DFT results

PrClF2 [No. 11] was studied in r2SCAN+rVV10, where its incompressibility equals 52 GPa.
Within r2SCANh, NaCa7W8O31F [No. 1] is found to have an E_f of -2.79 eV per atom.
Within LDA, Sc6RuTe2 [No. 189] is found to have an incompressibility of 86 GPa.
Within HSE06, Ag5Hf2F13 [No. 2] is found to have a calculated E_g^dir of 3.49 eV and a calculated fundamental gap including spin–orbit effects of 3.29 eV.
Mg8Bi7 [No. 164] was studied in r2SCAN+rVV10, where its E_f equals -0.21 eV per atom.
LiCa2Ge3 [No. 58] was studied in PBEsol, where its shear modulus equals 34 GPa and its Young's modulus (Y) equals 82 GPa.
Rb7Al6Si6 [No. 139] was studied in r2SCAN+rVV10, where its ρ_calc equals 2.65 g/cm3, its energy above the convex hull of competing phases equals 13 meV atom⁻¹, its atomization energy per atom equals 3.12 eV per atom and its total density of states (TDOS) at E_F equals 0.21 per eV per atom.
The (110) facet of Ir6BeZnGa4 [No. 99] was studied in PBEsol, where its workfunction equals 5.12 eV.